Computed values

| Crystal | Symmetry | Case | Theory | Remark | ΔE_f(q = +4) with the Fermi energy at the VBM [eV] | ΔE_f(q = +3) with the Fermi energy at the VBM [eV] | ΔE_f(q = 0) with the Fermi energy at the VBM [eV] | ΔE_f(q = -1) with the Fermi energy at the VBM [eV] | ΔE_f(q = -2) with the Fermi energy at the VBM [eV] | Formation energy with the Fermi level at midgap [eV] |
|---|---|---|---|---|---|---|---|---|---|---|
| HfZrO4 | Cmmm | C on Zr's site, in the growth that favours it most, with chemical potentials relative to the elements of -1.89 eV for C and -9.04 eV for Zr | r2SCAN with HSE06 band edges | the host itself is unstable; the chemical potentials are unsure; not checked against measurements | -0.65 | 0.39 | 2.53 | 7.69 | 11.15 | 2.53 |